DFT results

Calculations on a praseodymium-on-cesium antisite (Pr_Cs) in Cs3Pr2PmS6 (C2/m, #12) (2a site at (0, 0, 0)) with r2SCAN+rVV10 with HSE06 band edges (remark: further charges may be stable) yield a 0–0 transition energy for hole capture starting from charge state +1 of 2.45 eV, a structural relaxation energy after a defect of charge +1 captures a hole of 0.50 eV, a mean phonon energy ħω for hole capture at q = +1 of 23 meV, a lower bound on the electron–phonon coupling strength (Huang–Rhys S) for hole capture at defect charge +1 of 21.5, a classical barrier ΔEb for non-radiative hole capture in the +1 charge state of 1.89 eV and a peak emission energy Eem for hole capture at charge +1 (if radiative) of 1.95 eV.

Calculations on an oxygen dopant on a tellurium site (O_Te) in pyrite-type magnesium ditelluride (Pa-3, #205) (at the allowed chemical potentials that minimize its formation energy) with r2SCAN+rVV10 with HSE06 band edges yield a formation energy E_f of the defect with charge 0 for a Fermi level at the top of the valence band of 3.21 eV, a formation energy E_f of the defect with charge -1 for a Fermi level at the top of the valence band of 3.59 eV and a formation energy E_f of the defect with charge -2 for a Fermi level at the top of the valence band of 4.47 eV.

Calculations on a statistically disordered mixed crystal of ZrTeSe (P-3m1, #164) with HSE06 yield a calculated minimum direct band gap over the sampled k-points of 1.21 eV.

Calculations on a gallium–titanium defect pair (Ga_In–Ti_In) in bixbyite indium oxide with HSE06 (remark: shallow levels aren't counted) yield a highest charge state in which the defect is stable of 2 e and a lowest stable q of 1 e.

With r2SCAN+U, we obtain for a neutral O vacancy in MnSiO3 (C2/c) (site 8f at 0.13 0.26 0.14, O-rich) a Δμ_tot of 0.0 μ_B.

With PBE0, we obtain for a silicon dopant on a boron site (Si_B) in c-boron nitride a metastable donor level (1+/0) above Ev of 6.21 eV and a metastable acceptor level (0/1-) above Ev of 6.01 eV.

Calculations on a nitrogen dopant on an oxygen site (N_O) in alpha-La2W2O9 (2i site, fractional coordinates 0.49, 0.15, 0.72, growth regime where this defect forms most readily) with r2SCAN with HSE06 band edges (remark: further charges may be stable) yield a formation energy ΔEf with the Fermi level at the center of the bandgap of 2.16 eV.

With HSE06, we obtain for an oxygen self-interstitial (O_i) in KScO2 (R-3m, #166) a donor level (1+/0) above Ev of 0.82 eV, a donor level (1+/0) below Ec of 4.54 eV, a transition level (0/2-) above Ev of 3.50 eV and a transition level (0/2-) below Ec of 1.87 eV.

Calculations on F on S's site in CuHg2GaS4 (I-4) (in the growth that favours it most) with r2SCAN with HSE06 band edges (remark: further charges may be stable) yield a formation energy E_f of the defect with charge +1 for a Fermi level at the top of the valence band of 0.19 eV and a formation energy E_f of the defect with charge -1 for a Fermi level at the top of the valence band of 2.00 eV.

Calculations on Al vacancy in Ga3AlO6 (P-1) (in the growth that favours it most) with r2SCAN with HSE06 band edges yield a formation energy ΔEf with the Fermi level at the center of the bandgap of 5.08 eV.

Calculations on an aluminum dopant on a tin site (Al_Sn) in Ag2BeSnS4 (I-4, #82) (at the allowed chemical potentials that minimize its formation energy) with r2SCAN with HSE06 band edges yield a formation energy E_f of the defect with charge 0 for a Fermi level at the top of the valence band of 1.23 eV and a formation energy E_f of the defect with charge -1 for a Fermi level at the top of the valence band of 1.35 eV.

With r2SCAN with HSE06 band edges, we obtain for a silicon dopant on a boron site (Si_B) in Pb2B2O5 (P1, #1) (1a site at (0.2, 0.35, 0.01)) (remark: further charges may be stable) an unpaired-electron count n_unp at a net charge of +1 of 0.00 and an unpaired-electron count n_unp at a net charge of 0 of 1.

Calculations on the hydrogen interstitial (H_i) in ordered Hg0.5Cd0.5O (R-3m, #166) (chemical potentials set by the host's decomposition products) with r2SCAN with HSE06 band edges yield a formation energy ΔEf with the Fermi level at the center of the bandgap of 0.43 eV.

With r²SCAN, we obtain for CaLaRh2N2 (100) (P-4m2, #115) (terminated by CaLaN over Rh2N) a work function of 2.52 eV.

With r2SCAN with HSE06 band edges, we obtain for an aluminum dopant on a zinc site (Al_Zn) in Sr9Cu2Zn4O14 (C2/m, #12) (4i site, fractional coordinates 0.39, 0, 0.8, growth regime where this defect forms most readily) a formation energy ΔEf with the Fermi level at the center of the bandgap of 0.23 eV.

With r2SCAN with HSE06 band edges, we obtain for the lithium interstitial (Li_i) in ReO3-type scandium fluoride (remark: further charges may be stable) a 0–0 transition energy for hole capture starting from charge state 0 of 6.80 eV, a structural relaxation energy after a defect of charge 0 captures a hole of 1.54 eV, a mean phonon energy ħω for hole capture at q = 0 of 70 meV, a classical barrier ΔEb for non-radiative hole capture in the 0 charge state of 4.50 eV, a peak emission energy Eem for hole capture at charge 0 (if radiative) of 5.26 eV and a FWHM at 300 K of the luminescence from hole capture by a centre of charge 0 of 0.83 eV.

With r2SCAN+rVV10 with HSE06 band edges, we obtain for a sulfur vacancy (V_S) in ordered Sb2Se1.5S1.5 (Pmc2_1, #26) (2b site (0.5, 0.45, 0.27)) (remark: further charges may be stable) an E_ZPL (electron capture, initial charge +1) of 0.80 eV, a dFC (electron capture, initial charge state +1) of 0.67 eV, an average phonon energy ⟨ħω⟩ for electron trapping at a defect of charge +1 of 12 meV, a lower limit on the Huang–Rhys factor for electron capture by a center of charge +1 of 58.1 and a classical CC-diagram barrier to nonradiative electron trapping by a defect of charge +1 of 0.01 eV.

Calculations on Ba2ScO4 (103) (I4/mmm, #139) (terminated by a half layer of O over Ba) with r²SCAN yield a γ_surf of 0.89 J/m^2.

Calculations on a sulfur vacancy (V_S) in rhombohedral boron monosulfide with HSE06 yield a donor level (1+/0) above Ev of 0.40 eV, a donor level (1+/0) below Ec of 2.56 eV, a transition level (0/2-) above Ev of 1.27 eV and a transition level (0/2-) below Ec of 1.68 eV.

With r2SCAN with HSE06 band edges, we obtain for an arsenic vacancy (V_As) in ZnAlAsS (R3m, #160) (at the allowed chemical potentials that minimize its formation energy) (remark: further charges may be stable) a formation energy ΔEf with the Fermi level at the center of the bandgap of 3.21 eV.

Calculations on Ba2WO5 (101) (Pnma, #62) (terminated by 2 O over Ba, from the bulk band edges) with HSE06 yield an electron affinity of 1.39 eV.

With r2SCAN+rVV10, we obtain for BaLa2Te4 (Pnma, #62) a formation energy relative to the convex hull of 17 meV per atom, an E_coh per atom of 4.90 eV per atom, a crystallographic density Dx of 5.85 g/cc and an energy of formation including the spin-orbit interaction of -1.935 eV per atom.

With r2SCAN with HSE06 band edges, we obtain for Cu on Zn's site in stannite CuZn2GaSe4 (I-42m) (in the growth that favours it most) (remark: further charges may be stable) a formation energy E_f of the defect with charge -1 for a Fermi level at the top of the valence band of 0.89 eV.

Calculations on a magnesium-on-aluminum antisite (Mg_Al) in Mg2Al4Si5O18 (Cccm, #66) (on the crystallographic 8k site with (x, y, z) = (0.25, 0.25, 0.25)) with r2SCAN with HSE06 band edges (remark: further charges may be stable) yield an acceptor level (0/1-) above Ev of 2.12 eV and an acceptor level (0/1-) below Ec of 4.60 eV.